Calculated properties

Calculations on La3Au2Si4 (C2/m, #12) with HSE yield a calculated energy gap of 0.00 eV.
Calculations on Li2CdSiTe4 (P1) with HSE yield a calculated energy gap of 1.60 eV.